With r2SCAN+rVV10, we obtain for an F atom (bonded to Si of the surface) of reacted ClF3 (split into ClF (with no bond to the surface), CH3F (with CH3 from the slab, with no bond to the surface) and F (on Si)) on α-cristobalite SiO2(101) with 4.9 Si-CH3 per nm² (coverage 0.61 per nm²) (remark: other products may be lower) a length of the F-Si bond to the substrate of 1.61 Å and a height h above the top non-H atom of the adsorbate-free slab of -0.8 Å.
With RPBE, we obtain for Sn6 cluster on W(110) (adsorption only, no surface reaction) (remark: the same calculation in r2SCAN+rVV10 missed its lab check; a larger cell may hold a lower, longer shape) an energy of the heaped or upright form less the flat-lying form of 1.19 eV.